interstitial O in amorphous In-Ga-Zn oxide (In:Ga:Zn = 3:1:1) (charge -2, as an oxide ion, with O bonded to Ga at 1.95 Å, Ga at 1.96 Å, In at 2.07 Å, In at 2.11 Å) was studied in r2SCAN meta-GGA (remark: a learned potential made the glass), where its highest defect-mode frequency in the harmonic, fixed-host approximation equals 637 cm^-1 and its Bader charge of that O equals -1.29 e.